Compound  Symmetry  Case  Functional  Surface energy σ [J/m^2]
Mg4PdZn  C2/m  (100) surface, 5.1 Å film  PET-OMat-S (machine-learned potential)  0.64